Calculated properties

When Ti₃Ga₄ (space group No. 139) is calculated with r²SCAN, the shear modulus G is 69.9 GPa, the tensile modulus is 176 GPa, the transverse contraction ratio is 0.26, the ρ is 6.27 g cm⁻³, the incompressibility K is 119 GPa and the AU is 0.45.
We ran r²SCAN on Co8Rh (space group I4/mmm) and found that its shear modulus G is 103 GPa, its tensile modulus is 265 GPa, its transverse contraction ratio is 0.29, its ρ is 9.39 g cm⁻³, its incompressibility K is 210 GPa and its AU is 1.3.
When TiCu₇Al₅ (space group No. 44) is calculated with r²SCAN, the shear modulus G is 81.0 GPa, the tensile modulus is 204 GPa, the transverse contraction ratio is 0.26, the ρ is 6.05 g cm⁻³, the incompressibility K is 140 GPa and the AU is 0.17.
When NdNi₄Cd (space group No. 216) is calculated with r²SCAN, the shear modulus G is 57.5 GPa, the tensile modulus is 151 GPa, the transverse contraction ratio is 0.31, the ρ is 9.26 g cm⁻³, the incompressibility K is 136 GPa and the AU is 0.11.
We ran r²SCAN on Ta₃Ir (space group No. 223) and found that its shear modulus G is 136 GPa, its tensile modulus is 348 GPa, its transverse contraction ratio is 0.28, its ρ is 18 g cm⁻³, its incompressibility K is 260 GPa and its AU is 0.50.
We ran r²SCAN on La2FeGa10 (space group I4/mmm) and found that its shear modulus G is 34.3 GPa, its tensile modulus is 89.8 GPa, its transverse contraction ratio is 0.31, its ρ is 6.83 g cm⁻³, its incompressibility K is 77.7 GPa and its AU is 0.15.
When Zr5NiSn3 (space group P63/mcm) is calculated with r²SCAN, the shear modulus G is 64.3 GPa, the tensile modulus is 163 GPa, the transverse contraction ratio is 0.27, the ρ is 7.64 g cm⁻³, the incompressibility K is 117 GPa and the AU is 0.03.
When Ba₃Rh(CN)₃ (space group No. 176) is calculated with r²SCAN, the shear modulus G is 21.8 GPa, the tensile modulus is 57.5 GPa, the transverse contraction ratio is 0.32, the ρ is 4.55 g cm⁻³, the incompressibility K is 52.4 GPa and the AU is 0.90.